First-principles data

formula & space group & case & method & remark & result \\
\hline
decomposition of SiH3CH3* into SiH2CH3* and H* over Si-terminated C54 TiSi2(111) with CH3CH(CH3)O preadsorbed at 4.4 × 10¹⁴ cm⁻² & - & 1.36 nm² cell & rev-vdW-DF2 & this method missed its lab check on clean surfaces' barriers; the layer has a lower arrangement that the search missed; the saddle has no imaginary mode on a rigid slab; the surface itself rearranges; counts from the reactant's rearranged layer; the top may be too high, as its layer is in a higher form than the reactant's; the search may have missed a lower arrangement of the layer; a reactant or product has no intact minimum; it binds differently on the clean surface; the clean surface's value is doubtful & energy of the transition state less that on the clean surface, both relative to the gas 1.45 eV \\
HfZrO4 & Pc & W on Hf's site next to interstitial O, polar orthorhombic phase, Hf and Zr in alternate (001) planes, charge +1, spin 1/2, about C1 symmetry, nucleus: O with 1 Hf at 1.97 Å and 2 Zr at 2.01 to 2.08 Å, 2.48 Å from the atom with the most spin & hybrid DFT (HSE06) & this charge is never the stable one & principal ¹⁷O hyperfine value (smallest in size) -0.34 MHz; principal ¹⁷O hyperfine value (middle in size) -0.50 MHz; principal ¹⁷O hyperfine value (largest in size) -7.62 MHz; core-polarization part of the isotropic ¹⁷O hyperfine coupling 1.71 MHz \\
regular Sn-Al bond with added F near the interface of amorphous Al2O3 on SnO(001) & - & 0.7 Å into the SnO from interface 1 & r2SCAN+rVV10 & one site in one model; the passivant doesn't stay bonded at the defect; not checked against measurements & binding energy (positive if bound) relative to a free F atom (Fermi level at the VBM of SnO) 4.69 eV; binding energy (positive if bound) relative to a free F atom (Fermi level at mid-gap of SnO) 4.69 eV; binding energy (positive if bound) relative to a free F atom (Fermi level at the CBM of SnO) 4.69 eV \\
Y-doped layered hexagonal AlN (33.3% of cation sites, layers held flat) & - & clamped to the wurtzite phase's (0001) plane at +3% biaxial strain, one quasi-random Al32Y16N48 cell & HSE06 on r2SCAN+rVV10 geometries & not checked against measurements & highest filled level relative to the wurtzite film's (aligned at the anions) 0.87 eV; lowest empty level relative to the wurtzite film's (aligned at the anions) -0.31 eV \\
cubic Al1 Ni3 & Pm-3m & P interstitial migration, on the way P takes a site of Ni and pushes that atom out & r2SCAN + harmonic transition-state theory & not checked against measurements; run without spin, though r2SCAN would give the crystal moments; most of the impurity would be trapped at vacancies, so a measured diffusivity would be lower & log10 of the diffusivity in m²/s (100 °C) -28.8; log10 of the diffusivity in m²/s (400 °C) -18.4; log10 of the diffusivity in m²/s (800 °C) -13.6; activation energy of diffusion (Arrhenius slope at 400 °C) 1.73 eV; log10 of the diffusion prefactor D0 in m²/s (400 °C) -5.5 \\
*HfHCl2 → *HfCl2 + *H on the Hf/N-terminated HfN(100) facet & - & - & r2SCAN+rVV10//rev-vdW-DF2 & this method puts whole depositions too far uphill & reaction energy (each species adsorbed separately) 0.29 eV \\
hexagonal wurtzite GaN having Ca on 18.8% of its cation sites and compensating vacancies on 6.25% of its N sites & - & stress-free, one quasi-random Ga39Ca9N45 cell, single domain & r2SCAN+rVV10 & this method missed its lab check & piezoelectric constant d33 6.9 pm/V; piezoelectric constant d31 -3.1 pm/V; piezoelectric constant d15 -5.3 pm/V; piezoelectric constant d33,f of a clamped film (along c) 4.72 pm/V \\
otherwise clean (10-10)-oriented InN surface & - & reaction H2(g) + C2H5* → H* + C2H6(g) (exchange with a surface group; the molecule's H atom bonds to the surface group's C atom, and the rest of the molecule stays on the surface) at a surface In atom, a neighbouring N bears H, 1.61 nm² cell & RPBE//r2SCAN+rVV10 & not checked against measurements & adsorption energy before reaction (negative if bound) 0.04 eV; reaction energy (from the separated reactants to the separated products) -0.22 eV; reaction energy (from the separated reactants to the adsorbed products, before desorption) -0.07 eV; desorption energy of the gaseous product -0.15 eV \\
fcc Au & - & Sn-vacancy complex (V(Au)–Sn(Au)), in the lowest form on its migration path & RPBE & a rival form or path lies close; the same calculation in PBEsol missed its lab check & relaxation volume -1.6 Å³ \\
the reaction Ni(PF3)4* → Ni(PF3)3* + PF3* on Ni/Si-terminated NiSi(111) precovered with 2.6 H per nm² & - & 1.54 nm² cell & rev-vdW-DF2 & this method missed its lab check on clean surfaces' barriers; the clean surface was searched harder than the layer & energy of the transition state less that on the clean surface, both relative to the gas 0.30 eV \\
orthorhombic Sb2Se3 & Pnma & interstitial W & r2SCAN+rVV10 with HSE06 band edges & a lower state may be missing; a charge may not be stable; a further charge may be stable & highest stable charge 6 e; lowest stable charge -4 e \\
CH3OH* → CH3O* + H* step on ruthenium(10-15) carrying 2.4 preadsorbed N,N'-dimethylacetamidinate (Me-amd) ligands per nm² & - & 1.69 nm² cell, Me-amd: N,N'-dimethylacetamidinate & rev-vdW-DF2 & this method missed its lab check on clean surfaces' barriers; any barrier to entering the layer is left out & energy of the transition state relative to the gas-phase reactant -0.09 eV \\
cubic Os1 Si1 & Pm-3m & isolated [110] wire in vacuum, 0.48 nm in diameter,, 6 atoms per repeat, as Os3Si3 & RPBE on rescaled r2SCAN geometries & partly reconstructed from the ideal cut & density of states at the Fermi level (broadened, with the Fermi level inside its gap) 0.378 states/(eV atom) \\
amorphous mixed oxide of indium, gallium and zinc in the atomic proportions 10:1:1 & - & O atom (bonded to 2 In and 1 Zn; 2.88 Å from the defect) at an O vacancy holding one H (charge +1; as H on metal; the missing O was bonded to 3 In and 1 Zn; nearest metals In at 2.2 Å, In at 2.3 Å, Zn at 2.7 Å, In at 2.7 Å and Zn at 3.6 Å) & DFT (r2SCAN) & not checked against measurements; a learned potential made the glass; without the cell's charged background, about 0.2 eV higher per unit of positive charge; with the core hole its sign may differ & initial-state O 1s binding-energy shift (relative to its element's mean in the defect-free film) -0.43 eV; initial-state O 1s binding-energy shift (relative to the same atom without the defect) 0.06 eV \\
zinc-blende GaP & F-43m & Te on P's site next to a vacancy of P, charge +1, spin 1/2, about C1 symmetry, nucleus: Ga with 2 P at 2.41 to 2.43 Å, 1 Ga at 2.70 Å and 1 Te at 2.89 Å, 3.46 Å from the atom with the most spin & PBEsol on HSE06 geometries & this charge is never the stable one & net spin on the atom (in its Voronoi cell) 0.070 electrons \\
cubic Y2O3 & Ia-3 & Al–Al complex (Al(Y)–Al(Y)), in its lowest form at each charge & DD-r2SCAN & the supercell may bias an open shell's anisotropy; unreliable, as a carrier is only weakly bound; not checked against measurements & slope of the formation energy with tensile biaxial strain in the (001) plane (charge -1, Fermi level at the valence band top, minimum over orientations) 165 meV/%; slope of the formation energy with tensile biaxial strain in the (001) plane (charge -1, Fermi level at the valence band top, maximum over orientations) 261 meV/%; slope of the formation energy with tensile strain under uniaxial stress along [110] (charge -1, Fermi level at the valence band top, minimum over orientations) 18 meV/%; slope of the formation energy with tensile strain under uniaxial stress along [110] (charge -1, Fermi level at the valence band top, maximum over orientations) 157 meV/% \\